Crystal	Case	Functional	Remark	Quadrupole coupling C_Q of ¹⁷O [MHz]
amorphous InGaZnO4 with a low mass density of 5.24 g cm⁻³	O atom (bonded to 1 In, 1 Ga and 1 Zn; 2.66 Å from the defect) at an O vacancy holding one H (charge -1; as H on metal; the missing O was bonded to 2 Ga and 2 Zn; nearest metals Ga at 1.8 Å, Zn at 2.5 Å, Ga at 2.9 Å, In at 3.3 Å and Zn at 3.5 Å)	LAK on r2SCAN geometries	such values missed their lab check; a learned potential made the glass; it may ionize in a larger cell; metals trap two of the electrons, and in HSE06 such forms are almost never as stable as charge +1; includes a lasting rearrangement of the glass	4.94